First-principles data

compound & system & functional & remark & adsorption energy, defined as E(adsorbate/surface) − E(surface) − E(free adsorbate) [eV] \\
\hline
hexafluoroacetylacetone (enol) adsorbed on dried amorphous SiO2, with strained, exposed Si and 1.4 free OH per nm² & coverage 0.69 per nm², intact & RPBE-D3//r2SCAN+rVV10 & the same calculation in r2SCAN+rVV10 missed its lab check; one small patch, and a learned potential made the glass; the surface is metastable, as it has a lower form; at best metastable, as a reacted form is lower in r2SCAN+rVV10 & -0.64 \\